{"formula": "hexagonal CaPt2Al3", "sg": "P6/mmm, No. 191", "xc": "DFT (PBE)", "density [g/cm³]": 7.77, "decomposition energy (negative if stable) [meV per atom]": 72, "crystal binding energy relative to isolated atoms [eV/atom]": 4.74, "electronic DOS g(E_F) [per eV per atom]": 0.47}
{"formula": "hexagonal Cu4S5", "sg": "P6_3/mmc, No. 194", "xc": "DFT (PBE)", "V/N [Å³/atom]": 17.5}
{"formula": "monoclinic K5Sb4", "sg": "C2/m, No. 12", "xc": "DFT (r2SCAN)", "density [g/cm³]": 3.16, "decomposition energy (negative if stable) [meV per atom]": -9, "crystal binding energy relative to isolated atoms [eV/atom]": 2.19, "electronic DOS g(E_F) [per eV per atom]": 0.20}
{"formula": "tetragonal RbPd2Te2", "sg": "I4/mmm, No. 139", "xc": "r2SCAN+rVV10", "V/N [Å³/atom]": 26.5}
{"formula": "tetragonal ZnMn2GeN4", "sg": "I-42m, No. 121", "xc": "DFT (r2SCAN)", "energetic preference for ferromagnetism over the lowest-lying alternative ordering [meV per magnetic atom]": 14}
{"formula": "trigonal Ta4NbGe3B", "sg": "P-31m, No. 162", "case": "spin-unpolarized", "xc": "DFT (PBE)", "density [g/cm³]": 12.51, "crystal binding energy relative to isolated atoms [eV/atom]": 6.81, "electronic DOS g(E_F) [per eV per atom]": 0.49}
{"formula": "Ba5Tl2Pb", "sg": "I4/mcm", "xc": "r2SCAN+rVV10", "net magnetization [μB per atom]": 0.21}
{"formula": "cubic PdF2", "sg": "Fd-3m, No. 227", "xc": "DFT (PBE)", "largest atom-resolved magnetic moment [Bohr magnetons]": 1.26, "μ_0M [T]": 0.00, "energetic preference for ferromagnetism over the lowest-lying alternative ordering [meV per magnetic atom]": -41}
{"formula": "alpha-K2AgF4", "xc": "DFT (PBE)", "net magnetization [μB per atom]": 0.11}
{"formula": "tetragonal CaMgAsH", "sg": "P4/nmm, No. 129", "xc": "a fit to the RPA's screening (on r2SCAN's bands)", "inverse screening length [Å⁻¹]": 1.20}
{"formula": "WTeSe", "sg": "Cm", "xc": "hybrid DFT (HSE06)", "calculated E_gap [eV]": 1.46}
{"formula": "monoclinic CsKFe2S4", "sg": "P2/c, No. 13", "xc": "DFT (r2SCAN)", "largest atom-resolved magnetic moment [Bohr magnetons]": 3.28, "μ_0M [T]": 0.00, "energetic preference for ferromagnetism over the lowest-lying alternative ordering [meV per magnetic atom]": -577}
{"formula": "La10Pb5I2", "sg": "Cm", "xc": "DFT (r2SCAN)", "net magnetization [μB per atom]": 0.32}
{"formula": "rhombohedral Ca2FeSbO6", "sg": "R3, No. 146", "xc": "r2SCAN+U", "V/N [Å³/atom]": 11.8}
{"formula": "orthorhombic CsAuO2", "sg": "Cmcm, No. 63", "xc": "r2SCAN+rVV10", "formation energy per atom [eV/atom]": -0.91}
{"formula": "YBe2Si2", "sg": "P4/nmm", "xc": "DFT (r2SCAN)", "net magnetization [μB per atom]": 0.00}
{"formula": "tetragonal Pd4O3Cl2", "sg": "I-4m2, No. 119", "xc": "r2SCAN+rVV10", "density [g/cm³]": 6.58, "decomposition energy (negative if stable) [meV per atom]": 65, "crystal binding energy relative to isolated atoms [eV/atom]": 3.80}
{"formula": "rhombohedral AgTaCl6", "sg": "R-3, No. 148", "xc": "hybrid DFT (HSE06)", "calculated min. direct gap [eV]": 3.16}
{"formula": "monoclinic ZnNi3Al2O8", "sg": "Cm, No. 8", "xc": "r2SCAN+U", "calculated E_gap [eV]": 0.00}
{"formula": "tetragonal Cs9Cr2P4H5", "sg": "I4/mmm, No. 139", "xc": "r2SCAN+rVV10", "calculated E_gap [eV]": 0.35}
{"formula": "BaCN2", "sg": "I4/mcm", "xc": "diffusion Monte Carlo on cohesion (with LDA's fixed nodes, against r2SCAN+rVV10)", "ΔE_coh (DMC − DFT) [eV/atom]": -0.14}
{"formula": "orthorhombic BaMgSiSe4", "sg": "Ama2, No. 40", "xc": "DFT (PBE)", "net magnetization [μB per atom]": 0.00}
{"formula": "orthorhombic NaCu2F6", "sg": "Imma, No. 74", "xc": "DFT (r2SCAN)", "density [g/cm³]": 3.40, "decomposition energy (negative if stable) [meV per atom]": 35, "crystal binding energy relative to isolated atoms [eV/atom]": 3.59, "electronic DOS g(E_F) [per eV per atom]": 0.15}
{"formula": "hexagonal Sr2SbI", "sg": "P6_3/mmc, No. 194", "xc": "DD-r2SCANH with spin-orbit coupling", "smallest vertical gap relative to the band gap E_g, both from DD-r2SCANH [eV]": 0.30}
{"formula": "cubic CsMnVO4", "sg": "F-43m, No. 216", "xc": "DFT (r2SCAN)", "V/N [Å³/atom]": 21.6}
{"formula": "monoclinic AgNi4O5", "sg": "C2/m, No. 12", "xc": "DFT (r2SCAN)", "density [g/cm³]": 7.27, "crystal binding energy relative to isolated atoms [eV/atom]": 4.47}
{"formula": "rhombohedral CaLa3CuSb4", "sg": "R3m, No. 160", "xc": "DFT (PBE)", "formation energy per atom [eV/atom]": -1.04}
{"formula": "rhombohedral CaLa2ZrO6", "sg": "R3, No. 146", "xc": "DFT (r2SCAN)", "formation energy per atom [eV/atom]": -3.63}
{"formula": "tetragonal AcOCl", "sg": "P4/nmm, No. 129", "xc": "rev-vdW-DF2", "formation energy per atom [eV/atom]": -3.38}
{"formula": "monoclinic WMo3O12", "sg": "Pm, No. 6", "xc": "DFT (r2SCAN)", "density [g/cm³]": 5.31, "decomposition energy (negative if stable) [meV per atom]": 42, "crystal binding energy relative to isolated atoms [eV/atom]": 5.77}
{"formula": "hexagonal Rb2DyCuSe3", "sg": "P6_3/mmc, No. 194", "xc": "DFT (r2SCAN)", "formation energy per atom [eV/atom]": -1.50}
{"formula": "tetragonal Ba2MgCd3Bi4", "sg": "P-4m2, No. 115", "xc": "DFT (PBE)", "net magnetization [μB per atom]": 0.00}